CsSrSbBr6 (P312), neutral Br vacancy, 27-atom cell by SOGGA => net magnetic moment of the simulation cell (spin only) 0.999 μ_B, maximum spin magnetic moment on a single atom 0.327 μ_B
Mg3Cd2ZnTe6 (P-4m2), antimony-on-tellurium substitution (site 2 of 3), 1 in 24 by r2SCAN+rVV10 (remark: doubtful) => net magnetic moment of the simulation cell (spin only) 1 μ_B, maximum spin magnetic moment on a single atom 0.317 μ_B
Al5As3Se3 (Pm), neutral As vacancy (site 2 of 2), 33-atom cell by r2SCAN+rVV10 => net magnetic moment of the simulation cell (spin only) 1 μ_B, maximum spin magnetic moment on a single atom 0.092 μ_B
Cd3AsI3 (Pm), neutral missing arsenic atom, 28-atom cell by PBEsol (remark: doubtful) => net magnetic moment of the simulation cell (spin only) 0.333 μ_B, maximum spin magnetic moment on a single atom 0.027 μ_B
Mg3Y2Si3N8 (Pm), neutral missing nitrogen atom (site 1 of 6), 32-atom cell by LDA (remark: doubtful: the moment doesn't fit the electron count, so bands are partly filled on this k-mesh) => net magnetic moment of the simulation cell (spin only) 0.886 μ_B, maximum spin magnetic moment on a single atom 0.188 μ_B
Cd5ZnSe5Te (Pmm2), Au substituting for Cd (site 5 of 5), 1 in 10 by r2SCAN (remark: doubtful) => net magnetic moment of the simulation cell (spin only) 0.407 μ_B, maximum spin magnetic moment on a single atom 0.108 μ_B
Zr2Sn3S5Se5 (P3m1), I substituting for Se (site 5 of 5), 1 in 15 by MS-B86bl (remark: doubtful: the moment doesn't fit the electron count, so bands are partly filled on this k-mesh) => net magnetic moment of the simulation cell (spin only) 0.500 μ_B, maximum spin magnetic moment on a single atom 0.102 μ_B
SrMnF5 (C2/c), sulfur-on-fluorine substitution (site 1 of 3), 1 in 20 by WC (remark: not the ground state) => net magnetic moment of the simulation cell (spin only) 15 μ_B, maximum spin magnetic moment on a single atom 3.630 μ_B
NdTlMo2O8 (P4/nnc), V substituting for Mo, 1 in 4 by MS-PBEl => net magnetic moment of the simulation cell (spin only) 5 μ_B, maximum spin magnetic moment on a single atom 2.450 μ_B
johachidolite CaAlB3O7, neutral missing boron atom (site 1 of 2), 48-atom cell by r2SCAN => net magnetic moment of the simulation cell (spin only) 3 μ_B, maximum spin magnetic moment on a single atom 0.508 μ_B
Mg2InAl3O8 (C2/m), Co substituting for Al (4-fold site), 1 in 6 by r2SCAN => net magnetic moment of the simulation cell (spin only) 4 μ_B, maximum spin magnetic moment on a single atom 3.007 μ_B
cesium hexafluoroplatinate(IV) (Cs2PtF6) (P-3m1), strontium-on-cesium substitution, 16.7% Sr by mBJ => net magnetic moment of the simulation cell (spin only) 1 μ_B, maximum spin magnetic moment on a single atom 0.211 μ_B
2H-aluminum nitride, platinum-on-aluminum substitution, 1 in 36 by r2SCAN => net magnetic moment of the simulation cell (spin only) 3 μ_B, maximum spin magnetic moment on a single atom 1.151 μ_B
SrCuCrS3 (P21/m), neutral interstitial copper, 24-atom cell by SOGGA (remark: doubtful: the moment doesn't fit the electron count, so bands are partly filled on this k-mesh) => net magnetic moment of the simulation cell (spin only) 12.7 μ_B, maximum spin magnetic moment on a single atom 3.078 μ_B
K2CaSnO4 (P2/m), neutral missing potassium atom (site 2 of 2), 32-atom cell by r2SCAN => net magnetic moment of the simulation cell (spin only) 1 μ_B, maximum spin magnetic moment on a single atom 0.139 μ_B
boron monoselenide (BSe), carbon-on-boron substitution in a sheet, 1 in 32 by PBEsol (remark: doubtful) => net magnetic moment of the simulation cell (spin only) 0.500 μ_B, maximum spin magnetic moment on a single atom 0.065 μ_B
ZnTe (P6422), Nb substituting for Zn, 1 in 12 by PBEsol => net magnetic moment of the simulation cell (spin only) 2.999 μ_B, maximum spin magnetic moment on a single atom 1.829 μ_B
cotunnite hafnium oxide (Pnma), cobalt-on-hafnium substitution, 25% Co by rSCAN => net magnetic moment of the simulation cell (spin only) 1 μ_B, maximum spin magnetic moment on a single atom 1.088 μ_B
NaCrSe2 (R3m), sulfur-on-selenium substitution (site 2 of 2), 1 in 14 by optB88-vdW => net magnetic moment of the simulation cell (spin only) 21 μ_B, maximum spin magnetic moment on a single atom 3.193 μ_B
Li3CuCl4 (R3m), neutral missing chlorine atom (site 3 of 4), 32-atom cell by WC => net magnetic moment of the simulation cell (spin only) 1 μ_B, maximum spin magnetic moment on a single atom 0.210 μ_B
Sn2Pt2S7Se (Pm), Cl substituting for S (site 7 of 7), 1 in 14 by r2SCAN+D3(BJ) => net magnetic moment of the simulation cell (spin only) 1 μ_B, maximum spin magnetic moment on a single atom 0.404 μ_B
wurtzite zinc selenide, tantalum-on-zinc substitution, 1 in 24 by r2SCAN-L (remark: doubtful: the moment doesn't fit the electron count, so bands are partly filled on this k-mesh) => net magnetic moment of the simulation cell (spin only) 2.75 μ_B, maximum spin magnetic moment on a single atom 1.567 μ_B
beta-lithium iron phosphate, copper-on-iron substitution, 1 in 4 by rMS-RPBEl => net magnetic moment of the simulation cell (spin only) 13 μ_B, maximum spin magnetic moment on a single atom 3.776 μ_B
TlCoF6 (R-3), lead-on-thallium substitution, 1 in 4 by r2SCAN+rVV10 => net magnetic moment of the simulation cell (spin only) 15 μ_B
Ga5P4Sb (R3m), silicon-on-phosphorus substitution (site 2 of 4), 1 in 16 by r2SCAN (remark: doubtful: the moment doesn't fit the electron count, so bands are partly filled on this k-mesh) => net magnetic moment of the simulation cell (spin only) 0.570 μ_B, maximum spin magnetic moment on a single atom 0.056 μ_B
Cs2PtP2 (C2/c), carbon-on-phosphorus substitution, 1 in 12 by PBE0 => net magnetic moment of the simulation cell (spin only) 1 μ_B, maximum spin magnetic moment on a single atom 0.189 μ_B
CsOsNO3 (Pnma), chlorine-on-oxygen substitution (3-fold site), 1 in 12 by r2SCAN => net magnetic moment of the simulation cell (spin only) 1 μ_B
In3Ga4P4As3 (R3m), tin-on-phosphorus substitution (next to 4 In), 1 in 12 by TASK (remark: doubtful: the moment doesn't fit the electron count, so bands are partly filled on this k-mesh) => net magnetic moment of the simulation cell (spin only) 0.556 μ_B, maximum spin magnetic moment on a single atom 0.123 μ_B
CsNaTlBi (R3m), neutral interstitial thallium, 32-atom cell by HSE06 (remark: doubtful) => net magnetic moment of the simulation cell (spin only) 0.993 μ_B
IrMnO4 (I41md), neutral interstitial oxygen, 24-atom cell by HLE17 (remark: doubtful: the cells may be in different spin or electronic states, so their differences needn't come from the stated change) => net magnetic moment of the simulation cell (spin only) 0.007 μ_B, maximum spin magnetic moment on a single atom 3.092 μ_B
Sn3Si4Ge7 (R3), neutral missing silicon atom (site 1 of 2), 28-atom cell by r2SCANh (remark: doubtful) => net magnetic moment of the simulation cell (spin only) 2 μ_B
orthorhombic beryllium silicon nitride (Pna21), bismuth-on-silicon substitution, 1 in 16 by LDA => net magnetic moment of the simulation cell (spin only) 0.999 μ_B, maximum spin magnetic moment on a single atom 0.160 μ_B